Within r2SCAN meta-GGA, a neutral Ni-on-Pd antisite (NiPd) in Hf2PdNiSi4 (Pm, #6) (calculated in a cell of 32 atoms) is found to have a mean outward shift of the defect site's first shell of neighbours of -0.098 Å and a largest shift of a host atom of 0.140 Å.

Within r2SCAN+D3(BJ), a neutral missing S atom (VS) (site 1 of 4) in Ti3S4Se2 (P3m1, #156) (calculated in a cell of 36 atoms) is found to have a mean outward shift of the defect site's first shell of neighbours of 0.215 Å and a largest shift of a host atom of 0.219 Å.

Within r2SCAN meta-GGA, a neutral Si-on-Ni antisite (SiNi) in LaNiSiN (P4/nmm, #129) (calculated in a cell of 32 atoms) is found to have a mean outward shift of the defect site's first shell of neighbours of 0.106 Å and a largest shift of a host atom of 0.108 Å.

Within r2SCAN meta-GGA, a neutral missing Ga atom (VGa) (site 3 of 3) in InGa6P7 (Imm2, #44) (calculated in a cell of 28 atoms) is found to have a mean outward shift of the defect site's first shell of neighbours of -0.060 Å and a largest shift of a host atom of 0.286 Å.

A neutral missing N atom (VN) in Hf4ZnAlN2 (P-6m2, #187) (calculated in a cell of 32 atoms) was studied in r2SCAN meta-GGA, where its mean outward shift of the defect site's first shell of neighbours equals 0.041 Å and its largest shift of a host atom equals 0.044 Å.

A neutral missing Ag atom (VAg) (site 4 of 5) in MgAg12Sn3 (P4/mmm, #123) (calculated in a cell of 32 atoms) was studied in r2SCAN meta-GGA, where its mean outward shift of the defect site's first shell of neighbours equals -0.035 Å and its largest shift of a host atom equals 0.107 Å.

Within r2SCAN meta-GGA, a neutral Cu-on-Au antisite (CuAu) (next to 2 Au and 10 Cu) in Au3Cu7 (P-1, #2) (calculated in a cell of 30 atoms) is found to have a mean outward shift of the defect site's first shell of neighbours of -0.059 Å and a largest shift of a host atom of 0.083 Å.

Within DFT (PBEsol), a neutral missing S atom (VS) (3-fold site) in Fe3S8 (R-3, #148) (calculated in a cell of 33 atoms) is found to have a mean outward shift of the defect site's first shell of neighbours of 0.007 Å and a largest shift of a host atom of 0.389 Å.